Calculated properties

Q: What does ωB97M-V//ωB97X-D3(BJ) give for the gas-phase dissociative electron attachment e⁻ + Mo(EtCp)(CO)(NO) → Mo(EtCp)(CO)⁻ + NO (remark: not checked against measurements; a ground state's spin is unsure)?
A: The 0 K thermochemical limit for the reaction is 2.35 eV.

Task: estimate the B2GP-PLYP-D3(BJ)//ωB97X-D3(BJ) result for dissociative electron ionisation of an isolated MoOCl3 molecule into MoOCl2⁺, atomic chlorine and 2 outgoing electrons (remark: not checked against measurements).
Answer: 0 K thermochemical limit for the reaction 12.46 eV

Task: estimate the PBE0-D3(BJ)//ωB97X-D3(BJ) result for the gas-phase dissociative ionization e⁻ + HfCpMe3 → HfCpMe2⁺ + CH3 + 2 e⁻ (remark: not checked against measurements).
Answer: 0 K thermochemical limit for the reaction 9.17 eV

Q: What does r2SCAN-D4//ωB97X-D3(BJ) give for the gas-phase dissociative ionization e⁻ + RhCp(CO)(N2) → RhCp(N2) + CO⁺ + 2 e⁻ (remark: not checked against measurements; a ground state's spin is unsure)?
A: The 0 K thermochemical limit for the reaction is 16.27 eV.

Task: estimate the ωB97M-V//ωB97X-D3(BJ) result for the gas-phase dissociative ionization e⁻ + SnCl4(py) → SnCl4 + pyridine⁺ + 2 e⁻ (py: pyridine) (remark: not checked against measurements).
Answer: 0 K thermochemical limit for the reaction 9.79 eV

Task: estimate the ωB97M-V//ωB97X-D3(BJ) result for the ZrCl3⁺ + GeH3 + 2e⁻ channel in electron ionization of gas-phase Zr(GeH3)Cl3 (remark: not checked against measurements).
Answer: 0 K thermochemical limit for the reaction 10.15 eV

Task: estimate the r2SCAN-D4//ωB97X-D3(BJ) result for the gas-phase dissociative electron attachment e⁻ + BCl2(OSiMe3) → BCl2⁻ + OSiMe3 (remark: not checked against measurements).
Answer: 0 K thermochemical limit for the reaction 5.06 eV

Q: What does ωB97M-V//ωB97X-D3(BJ) give for the gas-phase DEA reaction PtBr3 + e⁻ → PtBr2⁻ + Br (remark: not checked against measurements)?
A: The 0 K thermochemical limit for the reaction is -2.23 eV.

Task: estimate the B2GP-PLYP-D3(BJ)//ωB97X-D3(BJ) result for the gas-phase dissociative ionization e⁻ + SiMe3Br → SiMe2Br⁺ + CH3 + 2 e⁻ (remark: not checked against measurements).
Answer: 0 K thermochemical limit for the reaction 10.48 eV

Task: estimate the ωB97M-V//ωB97X-D3(BJ) result for the gas-phase dissociative ionization e⁻ + SiH3(CH2tBu) → SiH2(CH2tBu)⁺ + H + 2 e⁻ (remark: not checked against measurements).
Answer: 0 K thermochemical limit for the reaction 10.55 eV

Task: estimate the CCSD(T)//ωB97X-D3(BJ) result for the gas-phase dissociative ionization e⁻ + OsS2 → OsS⁺ + S + 2 e⁻ (remark: not checked against measurements; a large triples correction; a ground state's spin is unsure).
Answer: 0 K thermochemical limit for the reaction 13.22 eV

Task: estimate the B2GP-PLYP-D3(BJ)//ωB97X-D3(BJ) result for the gas-phase dissociative electron attachment e⁻ + tBu-amd → (CH3)2CNC(CH3)NC(CH3)3 + CH3⁻ (parent molecule: the neutral radical of the N,N'-di-tert-butylacetamidinato ligand) (remark: not checked against measurements).
Answer: 0 K thermochemical limit for the reaction 0.56 eV

Q: What does CCSD(T)//ωB97X-D3(BJ) give for the gas-phase ion-pair dissociation e⁻ + WCl2Br → WCl2⁺ + Br⁻ + e⁻ (remark: not checked against measurements)?
A: The 0 K thermochemical limit for the reaction is 8.47 eV.

Task: estimate the B2GP-PLYP-D3(BJ)//ωB97X-D3(BJ) result for the gas-phase dissociative electron attachment e⁻ + InMe2(acac) → InMe(acac) + CH3⁻ (acac: acetylacetonato) (remark: not checked against measurements).
Answer: 0 K thermochemical limit for the reaction 2.81 eV

Q: What does B2GP-PLYP-D3(BJ)//ωB97X-D3(BJ) give for the gas-phase ion-pair formation e⁻ + SiEt3Cl → SiEt3⁺ + Cl⁻ + e⁻ (remark: not checked against measurements)?
A: The 0 K thermochemical limit for the reaction is 7.47 eV.

Q: What does r2SCAN-D4//ωB97X-D3(BJ) give for the gas-phase dissociative ionization e⁻ + TeCl(OEt) → TeCl + OEt⁺ (rearranged) + 2 e⁻ (remark: not checked against measurements)?
A: The 0 K thermochemical limit for the reaction is 8.50 eV.